compound & symmetry & theory & volume [Å³ per atom] \\
\hline
CaSnBr4 & C2/m & rVV10 & 33.3 \\